Calculated properties

Task: estimate the Boltzmann equation in the hybrid HSE06 result for tetragonal SnGeSi2 (I-42d, No. 122).
Answer: off-diagonal fraction κ_OD/κ_L at 300 K from phonon Boltzmann transport at the HSE06 level 0.35 %, ratio of maximum to minimum directional lattice thermal conductivity at 300 K from the Boltzmann transport equation with HSE06 1.12, lowest principal lattice thermal conductivity (LTC) at 300 K from an HSE06 phonon BTE calculation 52.78 W m⁻¹ K⁻¹, average fractional linewidth Γ/ω at T = 300 K from the HSE06 phonon BTE 0.18 % and κ_l,avg (HSE06, T = 300 K) 56.99 W m⁻¹ K⁻¹